| formula | symmetry | functional | remark | Zr5NbC5–Zr5NbB5 mixing energy (C2/m endmembers as reference) [meV per atom] |
|---|---|---|---|---|
| Zr5NbB4C | C2/m | r2SCAN+SOC | doubtful: it includes the strain energy of another functional's geometry | 0.675 |